Calculated properties

IrRh4Y5 (P4/mmm, No. 123); DFT (r2SCAN); magnetic moment per atom: 0.0 Bohr magnetons per atom
UAcSr2S6 (P2_1/c, No. 14); r2SCAN+rVV10; magnetic moment per atom: 0.0 Bohr magnetons per atom
RbCdRuCl6 (C2); r2SCAN+rVV10; magnetic moment per atom: 0.1 Bohr magnetons per atom
manganese(II) phosphate (P2_1/c, No. 14); r2SCAN+U; magnetic moment per atom: 0.0 Bohr magnetons per atom